compound; space group; case; functional; remark; result
ZrSiO4; I41/amd; Al on Si's site next to a vacancy of O, in its lowest form at each charge; DD-r2SCAN; not checked against measurements; "lowest principal value of the elastic dipole (positive if it expands the crystal) (charge +1, Fermi level at the valence band top) -2.4 eV; middle principal value of the elastic dipole (positive if it expands the crystal) (charge +1, Fermi level at the valence band top) 3.2 eV; highest principal value of the elastic dipole (positive if it expands the crystal) (charge +1, Fermi level at the valence band top) 14.7 eV"
gaseous OsOCl; -; name: chlorooxoosmium; G0W0@ωB97X-D3(BJ)//ωB97X-D3(BJ); not checked against measurements; "binding energy of occupied level 1 (counted from the highest, with levels of like energy grouped) 9.0 eV; binding energy of occupied level 2 (counted from the highest, with levels of like energy grouped) 9.2 eV; binding energy of occupied level 3 (counted from the highest, with levels of like energy grouped) 9.3 eV; binding energy of occupied level 4 (counted from the highest, with levels of like energy grouped) 9.7 eV; binding energy of occupied level 5 (counted from the highest, with levels of like energy grouped) 10.1 eV; binding energy of occupied level 6 (counted from the highest, with levels of like energy grouped) 12.8 eV"
fluorine-terminated m-ZrO2(001) with a bridging F density of 7.5 nm⁻²; -; "C atom (in C3H9Si; bonded to 3 H and Si; C-Si 1.87 Å) of reacted SiMe3Cl (split into C3H9Si (on O) and Cl (on Zr)), coverage = 0.93/nm2"; r2SCAN+rVV10; other products may be lower; "shortest bond length C-H 1.09 Å; longest bond length C-H 1.10 Å; height above the adsorbate-free surface's top heavy atom 1.5 Å"
gaseous Ni(OH)(dmap); -; name: (1-dimethylamino-2-propoxo)(hydroxo)nickel; binary-encounter-Bethe (BEB) theory on Hartree-Fock orbitals with an ωB97M-V threshold; "not checked against measurements; its ionization threshold is unsure"; "electron-impact ionization rate coefficient (Maxwellian electrons, kT = 2 eV) 2.9e-16 m³/s; electron-impact ionization rate coefficient (Maxwellian electrons, kT = 3 eV) 2.6e-15 m³/s; electron-impact ionization rate coefficient (Maxwellian electrons, kT = 5 eV) 1.9e-14 m³/s; electron-impact ionization rate coefficient (Maxwellian electrons, kT = 10 eV) 1.1e-13 m³/s"